{"formula": "YAgAl3", "sg": "I-4m2", "xc": "DFT-r2SCAN", "plasma energy in r2SCAN [eV]": 4.10, "resistivity at 300 K of a square wire 8 nm wide in r2SCAN [μΩ cm]": 41.1, "phonon-limited resistivity at 77 K by Ziman's formula in r2SCAN [μΩ cm]": 2.14, "rise of the phonon-limited resistivity with temperature at 300 K [% per K]": 0.37, "Drude lifetime of the electrons at 300 K in r2SCAN [fs]": 21.2, "ratio of the highest to the lowest resistivity by direction in r2SCAN": 1.9}
{"formula": "KBeNbO4", "sg": "Pna21", "xc": "r2SCAN, of the electrons alone, at long wavelengths", "refractive index": 1.699, "birefringence": 0.024}